First-principles data

Task: estimate the r2SCAN result for Al1 V8 (110) [I4/mmm] (6.3 Å thick layer).
Answer: mean nearest-neighbour (NN) spacing 2.502 Å, distance between the top and bottom atomic planes of the slab 4.372 Å and min. internuclear distance 2.478 Å

Q: What does PBEsol give for a thin (0001)-oriented layer of In1 Zr3 (roughly 10 Å in thickness, outermost In sites occupied by Sn)?
A: The mean nearest-neighbour (NN) spacing is 3.039 Å, the thickness excluding van der Waals radii is 8.087 Å and the distance from a substituent to the closest unsubstituted atom of the slab is 3.129 Å.

Q: What does PBEsol give for Ce1 K1 Se4 (100) [P4/nbm] (9.4 Å thick layer)?
A: The mean nearest-neighbour (NN) spacing is 2.676 Å, the distance between the top and bottom atomic planes of the slab is 7.822 Å and the min. internuclear distance is 2.424 Å.

Q: What does r2SCAN give for Al2 As1 B3 P4 (11-20) [R3m] (3.5 Å thick layer)?
A: The mean nearest-neighbour (NN) spacing is 2.007 Å, the distance between the top and bottom atomic planes of the slab is 2.600 Å and the min. internuclear distance is 1.844 Å.

Q: What does PBEsol give for a thin (010)-oriented layer of Fe1 Li1 O6 Pb2 (approximately 8 Å thick, indexed in the ordered unit cell, with Sn on the outermost Pb sites)?
A: The mean nearest-neighbour (NN) spacing is 1.941 Å, the thickness excluding van der Waals radii is 6.151 Å and the distance from a substituent to the closest unsubstituted atom of the slab is 1.995 Å.

Q: What does PBEsol give for Al1 Co1 Cu6 (11-20) [R-3m] (10.1 Å thick layer)?
A: The mean nearest-neighbour (NN) spacing is 2.429 Å, the distance between the top and bottom atomic planes of the slab is 8.399 Å and the min. internuclear distance is 2.398 Å.

Q: What does PBEsol give for a (10-10) film of Zr6AlAs2 (about 13 Å thick (on the ordered crystal's own axes), with Hf for the outermost Zr)?
A: The mean nearest-neighbour (NN) spacing is 2.754 Å, the thickness excluding van der Waals radii is 10.85 Å and the distance from a substituent to the closest unsubstituted atom of the slab is 2.791 Å.

Task: estimate the r2SCAN result for Al1 Ca1 Pt1 (010) [Pbcm] (15.1 Å thick layer).
Answer: mean nearest-neighbour (NN) spacing 2.656 Å, distance between the top and bottom atomic planes of the slab 14.02 Å and min. internuclear distance 2.432 Å